near-interfacial V_O defect with one N atom added, a-Al$_{2}$O$_{3}$ on a-InGaZn$_{4}$O$_{7}$, 2.2 angstroms inside the InGaZn$_{4}$O$_{7}$ (amorphous) from interface 1 by HISS (remark: one site in one model; a metastable level in HSE06; the glass itself may hold the carrier; includes a wider rearrangement of the stack; the same calculation in HSE06 missed its lab check) => trap energy E$_{T}$ − E$_{V}$ for the +2/+1 transition, with respect to the a-InGaZn$_{4}$O$_{7}$ valence band 2.55 eV